At the r²SCAN+rVV10 level, C14H12Cl2N2O in P-1, No. 2 shows a theoretical E_g of 2.45 eV.
According to HSE06, BiCa3I3 in Pm-3m, No. 221 has a theoretical E_g of 1.99 eV.
At the HSE06 level, PtNiCo2 in Pmma, No. 51 shows a theoretical E_g of 0.00 eV.
At the HSE06 level, TiNp3Na4S8 in R-3m, No. 166 shows a theoretical E_g of 0.93 eV.
At the HSE06 level, PuSr2KO5 in Immm, No. 71 shows a theoretical E_g of 2.85 eV.
According to HSE06, CdLi2Cs2F6 in C2/m, No. 12 has a theoretical E_g of 7.25 eV.
According to HSE06, Ru4O3F9 in P1 has a theoretical E_g of 1.35 eV.
According to HSE06, ZrIn3Se6 in P2_1/m, No. 11 has a theoretical E_g of 0.00 eV.
According to HSE06, Sc3SiSe2 in C2/c, No. 15 has a theoretical E_g of 0.00 eV.
According to r2SCAN, InAg2Ca5 in I4/mcm, No. 140 has a theoretical E_g of 0.00 eV.
According to r²SCAN+rVV10, BaAgSn2S4 in Cmcm has a theoretical E_g of 0.00 eV.
At the r²SCAN+rVV10 level, Pa2LiRbTe5 in I4/mcm, No. 140 shows a theoretical E_g of 0.00 eV.
At the HSE06 level, AgCs4Br2Cl in P2/m, No. 10 shows a theoretical E_g of 2.61 eV.
At the GW (G0W0 from r²SCAN) level, WY6O12 in R-3, No. 148 shows a theoretical E_g of 5.20 eV.
According to HSE06, CdLi2Cl4 in Imma, No. 74 has a theoretical E_g of 5.14 eV.
At the GW (G0W0 from r²SCAN) level, Pb2Sb2O7 in Ima2, No. 46 shows a theoretical E_g of 3.67 eV.
At the HSE06 level, C8H24Cl2N2Si4 in P21/c shows a theoretical E_g of 6.24 eV.
According to HSE06, CaSe2O5 in Pbca, No. 61 has a theoretical E_g of 4.90 eV.
According to HSE06, Pd5Ni3 in P4/mmm, No. 123 has a theoretical E_g of 0.00 eV.
At the HSE06 level, RhMnAgCl6 in P-31c, No. 163 shows a theoretical E_g of 2.79 eV.
At the HSE06 level, CsSmMo2O8 in P-3m1 (remark: 4f levels left out) shows a theoretical E_g of 5.56 eV.
According to r2SCAN, ZnPt9V2 in P4/mmm, No. 123 has a theoretical E_g of 0.00 eV.
According to HSE06, Na3ScNp2Se6 in C2/m has a theoretical E_g of 1.35 eV.
At the HSE06 level, Mo4V8Ga3S24 in P1, No. 1 shows a theoretical E_g of 1.16 eV.